First-principles data

Formula & Space group & Functional & Remark & Energy relative to the I212121 structure [meV/atom] \\
\hline
PNO & P32 & DFT (LDA) & doubtful: it includes the strain energy of another functional's geometry & 16.25 \\